Formula & Space group & Functional & Density of states N(E) averaged over approximately E$_F$ ± 0.4 eV [states/eV per atom] \\
\hline
ordered TiS$_{0.25}$Se$_{1.25}$Te$_{0.5}$ & Pm & r²SCAN+rVV10 & 0.466 \\
ZrTiSi2 & Pmc21 & TPSS & 0.380 \\